First-principles data

HSE06 hybrid DFT gives an As dangling bond (backed by two Ga and one In) with added F near the interface of Al2O3 on In0.5Ga0.5As(110) (1.0 Å into the In0.5Ga0.5As from interface 2, the lower (110) face of In0.5Ga0.5As against Al2O3) (remark: one site in one model; a metastable level; a lower structure may be missing; the passivant doesn't stay bonded at the defect; the defect moves or rebonds away from this site; its depth differs with its charge; this method missed its lab check) a transition level above valence band of In0.5Ga0.5As (-1/-2) of 0.19 eV.